DFT results

BEEF-vdW on rev-vdW-DF2 geometries predicts that an ordered monolayer of the phosphonic acid C6H7O3P (R-PO(OH)2 → RPO3* + H2, R = phenyl) on bare Cu(100) (3.94 molecules per nm², 2 per cell) (remark: this kind of calculation missed its lab check; such changes were mostly too negative) has a change in work function on coating of -0.01 eV.

rev-vdW-DF2 predicts that an ordered monolayer of the aminosilane C8H21NSi (O-H* + R-SiMe2(NMe2) → O-SiMe2R* + HNMe2, R = butyl) on surface-hydroxylated alpha-Al2O3(0001) with bridged OH groups at an areal density of 15.3 nm⁻² (2.56 molecules per nm², 2 per cell) (remark: this kind of calculation missed its lab check; such changes were mostly too negative) has a change in work function on coating (the step in the vacuum level, with no band bending) of 0.32 eV.

r2SCAN+rVV10 on rev-vdW-DF2 geometries gives an ordered monolayer of the phosphonic acid C12H11O3P (R-PO(OH)2 → RPO3H* + H*, R = biphenyl-4-yl, H* on a surface anion) on clean anatase TiO2(101) surface (3.45 molecules per nm², 2 per cell) (remark: this kind of calculation missed its lab check; such changes were mostly too negative) a change in work function on coating (the step in the vacuum level, with no band bending) of -1.60 eV.

r2SCAN+rVV10 on rev-vdW-DF2 geometries gives an ordered monolayer of the phosphonic acid C18H39O3P (R-PO(OH)2 → RPO3H* + ½ H2, R = octadecyl) on adsorbate-free Mo(110) surface (4.77 molecules per nm², 1 per cell) (remark: this kind of calculation missed its lab check; such changes were mostly too negative) a change in work function on coating of -2.81 eV.